Calculated properties

CuBi₂MnO₆ (C2/m, no. 12); r2SCAN (remark: not the ground state); magnetic moment per atom 0.4 μB per atom
ordered Mg₀.₅Zn₀.₅BeSeS (P2, no. 3); PBEsol; atomic volume 19 Å³ per atom
Ba6MgZnSe8 (R32); r2SCAN; atomic volume 33 Å³ per atom
TaNb₂N₅ (Cmc2₁, no. 36); HSE06; atomic volume 13 Å³ per atom